r2SCAN predicts that amorphous Si95Zr5 oxynitride with 80% N (remark: a learned potential made the glass) has a static dielectric constant of 8.866.

r2SCAN+rVV10 gives glassy Ti29.1Ta3.6O67.3 (remark: a learned potential made the glass; this method failed its lab check; its conductivities tend to be low) a Allen-Feldman thermal conductivity at 300 K of 1.09 W/(m K) and a thermal diffusivity at 300 K of 0.418 mm²/s.

r2SCAN+rVV10 gives amorphous Bi2O3 (remark: a learned potential made the glass; this method failed its lab check; its conductivities tend to be low) a Allen-Feldman thermal conductivity (100 K) of 0.255 W/(m K), a Allen-Feldman thermal conductivity (150 K) of 0.335 W/(m K), a Allen-Feldman thermal conductivity (200 K) of 0.392 W/(m K), a Allen-Feldman thermal conductivity (250 K) of 0.430 W/(m K), a Allen-Feldman thermal conductivity (400 K) of 0.487 W/(m K) and a Allen-Feldman thermal conductivity (500 K) of 0.504 W/(m K).

r2SCAN+rVV10 gives glassy Al17Si11.3Y9.4O62.3 (remark: a learned potential made the glass) a harmonic heat capacity (100 K) of 0.224 J/(g K), a harmonic heat capacity (150 K) of 0.358 J/(g K), a harmonic heat capacity (200 K) of 0.469 J/(g K), a harmonic heat capacity (250 K) of 0.559 J/(g K), a harmonic heat capacity (300 K) of 0.630 J/(g K) and a harmonic heat capacity (400 K) of 0.731 J/(g K).